{"compound": "TiCuCoAl", "space_group": "F-43m", "method": "DFT (LDA)", "density of states within about 0.2 eV of the Fermi level [states/eV per atom]": 0.879, "mean Fermi velocity [10⁵ m/s]": 2.464}
{"compound": "Ni2IrGe4", "space_group": "R-3m, rhombohedral", "method": "DFT (PBEsol)", "density of states within about 0.2 eV of the Fermi level [states/eV per atom]": 0.340, "shear modulus (Hill average) [GPa]": 56.45, "Young's modulus (Hill average) [GPa]": 150.1, "elastic constant C11 [GPa]": 202.8, "elastic constant C12 [GPa]": 132.9, "elastic constant C13 [GPa]": 91.69}
{"compound": "antiperovskite Mn3PtN", "space_group": "Pm-3m", "method": "DFT (r2SCAN)", "remark": "not the ground state", "density of states within about 0.2 eV of the Fermi level [states/eV per atom]": 0.478, "spin polarisation near the Fermi level [%]": -43.90, "largest spin moment on one atom [μB]": 3.402}
{"compound": "ZrNiSi2", "space_group": "P4/nmm", "method": "DFT (PBEsol)", "density of states within about 0.2 eV of the Fermi level [states/eV per atom]": 0.619, "shear modulus (Hill average) [GPa]": 91.43, "Young's modulus (Hill average) [GPa]": 226.5, "elastic constant C11 [GPa]": 251.1, "elastic constant C12 [GPa]": 92.57, "elastic constant C13 [GPa]": 105.8}
{"compound": "CuIn", "space_group": "Cmcm, orthorhombic", "method": "TPSS", "density of states within about 0.2 eV of the Fermi level [states/eV per atom]": 0.297, "mean Fermi velocity [10⁵ m/s]": 11.51}
{"compound": "TaNb2HfC4", "space_group": "P2/m, monoclinic", "method": "DFT (r2SCAN)", "density of states within about 0.2 eV of the Fermi level [states/eV per atom]": 0.326}
{"compound": "MoAu4", "space_group": "R-3m", "method": "WC", "density of states within about 0.2 eV of the Fermi level [states/eV per atom]": 0.577}
{"compound": "TiSeTe", "space_group": "P6_3mc, hexagonal", "system": "cell parameters taken from ZrSeTe", "method": "DFT (LDA)", "density of states within about 0.2 eV of the Fermi level [states/eV per atom]": 0.549}
{"compound": "Pd2Si3", "space_group": "P63/mmc", "system": "+1.2% uniaxial strain along [0001]", "method": "DFT (PBEsol)", "density of states within about 0.2 eV of the Fermi level [states/eV per atom]": 0.285, "energy relative to the unstrained cell [meV/atom]": 1.461, "uniaxial stress, positive in tension [GPa]": 2.364}
{"compound": "BaAgZn2Ga", "space_group": "Imm2", "system": "at 2 GPa", "method": "HISS+SOC", "density of states within about 0.2 eV of the Fermi level [states/eV per atom]": 0.328}
{"compound": "AgAlMo5Ti", "space_group": "Pmm2, orthorhombic", "method": "DFT (LDA)", "density of states within about 0.2 eV of the Fermi level [states/eV per atom]": 0.955}
{"compound": "ZnMnLa6N2", "space_group": "I4/mmm, tetragonal", "method": "TM", "density of states within about 0.2 eV of the Fermi level [states/eV per atom]": 0.926, "spin polarisation near the Fermi level [%]": -6.01, "largest spin moment on one atom [μB]": 3.729}